DFT results

hexagonal LaSeF (#187) | PET-OMAD-S (machine-learned potential) | shear modulus (Hill average) 31.54 GPa | Young's modulus (Hill average) 81.14 GPa | elastic constant C11 90.11 GPa | elastic constant C12 50.88 GPa | elastic constant C13 37.73 GPa | elastic constant C33 141.8 GPa
orthorhombic BaTl$_{2}$Te$_{4}$ (#66) | PET-OMAD-S (machine-learned potential) | shear modulus (Hill average) 9.83 GPa | Young's modulus (Hill average) 25.59 GPa | Poisson's ratio (Hill average) 0.301 | longitudinal speed of sound in a polycrystal 2.262 km/s | transverse speed of sound in a polycrystal 1.206 km/s | elastic Debye temperature 120.3 K
orthorhombic Nb$_{2}$AuB$_{2}$ (#65) | PET-OMAD-S (machine-learned potential) | shear modulus (Hill average) 101.4 GPa | Young's modulus (Hill average) 260.8 GPa | Poisson's ratio (Hill average) 0.286 | longitudinal speed of sound in a polycrystal 5.626 km/s | transverse speed of sound in a polycrystal 3.081 km/s | elastic Debye temperature 439.8 K
MgAg2SiS4 (I-42m) | SevenNet-l3i5 (machine-learned potential) | shear modulus (Hill average) 15.07 GPa | Young's modulus (Hill average) 41.56 GPa | elastic constant C11 71.27 GPa | elastic constant C12 51.54 GPa | elastic constant C13 48.79 GPa | elastic constant C33 72.77 GPa
monoclinic Na$_{2}$Li$_{2}$Zn$_{2}$SeS$_{3}$ (#8) | hybrid DFT (HSE06) | shear modulus (Hill average) 23.14 GPa | Young's modulus (Hill average) 58.26 GPa | highest zone-centre vibration of the computed cell 456.3 cm⁻¹ | energy of mixing from NaLiZnSe2 and NaLiZnS2 in the P3m1 structure 16.30 meV/atom | Poisson's ratio (Hill average) 0.259 | longitudinal speed of sound in a polycrystal 4.726 km/s
rhombohedral Cd$_{4}$HgSe$_{5}$ (#160) | DFT (PBEsol) | shear modulus (Hill average) 15.04 GPa | Young's modulus (Hill average) 41.15 GPa | elastic constant C11 77.06 GPa | elastic constant C12 42.00 GPa | elastic constant C13 37.02 GPa | elastic constant C33 80.98 GPa
cubic CsRbKSb (#216) | PET-OMat-S+D3(BJ) (machine-learned potential) | shear modulus (Hill average) 8.28 GPa | Young's modulus (Hill average) 20.77 GPa | elastic constant C11 20.80 GPa | elastic constant C12 10.67 GPa | elastic constant C44 11.52 GPa | Poisson's ratio (Hill average) 0.254
tetragonal PtPdNi$_{2}$Si$_{2}$ (#99) | MACE-MPA-0 (machine-learned potential) | shear modulus (Hill average) 46.77 GPa | Young's modulus (Hill average) 129.3 GPa | elastic constant C11 206.8 GPa | elastic constant C12 178.2 GPa | elastic constant C13 142.7 GPa | elastic constant C33 314.1 GPa
rhombohedral KGaH (#166) | MACE-MPA-0 (machine-learned potential) | shear modulus (Hill average) 12.31 GPa | Young's modulus (Hill average) 30.69 GPa | elastic constant C11 42.57 GPa | elastic constant C12 12.73 GPa | elastic constant C13 13.00 GPa | elastic constant C33 24.92 GPa
rhombohedral Sc$_{2}$PbHfO$_{6}$ (#146) | SevenNet-0 (machine-learned potential) | shear modulus (Hill average) 55.53 GPa | Young's modulus (Hill average) 146.7 GPa | elastic constant C11 244.0 GPa | elastic constant C12 123.5 GPa | elastic constant C13 85.55 GPa | elastic constant C33 180.5 GPa
triclinic Zn$_{2}$Hg$_{4}$Se$_{3}$S$_{3}$ (#1) | PET-OMAD-S (machine-learned potential) | shear modulus (Hill average) 18.38 GPa | Young's modulus (Hill average) 49.93 GPa | Poisson's ratio (Hill average) 0.358 | longitudinal speed of sound in a polycrystal 3.417 km/s | transverse speed of sound in a polycrystal 1.607 km/s | elastic Debye temperature 185.1 K
tetragonal CaIrGe$_{3}$ (#107) | PET-OMat-S (machine-learned potential) | shear modulus (Hill average) 22.16 GPa | Young's modulus (Hill average) 61.28 GPa | elastic constant C11 105.2 GPa | elastic constant C12 72.23 GPa | elastic constant C13 77.05 GPa | elastic constant C33 125.4 GPa